First-principles data

Compound; Case; Functional; Remark; Shortest bond length Ni-Si [Å]; Longest bond length Ni-Si [Å]; Bond length Ni-N (to the adsorbate) [Å]
bare, unpassivated NiSi(010) (space group No. 62, Pnma setting, b shortest); "surface Ni atom (bonded to 4 Si, and to N of the adsorbate; 0.4 Å above the adsorbate-free surface's top heavy atom) beside intact adsorbed Hf(NEtMe)4, coverage 0.44 per nm²"; r2SCAN+rVV10; "the thin slab distorts; the surface is metastable, as it has a lower form"; 2.25; 2.42; 2.06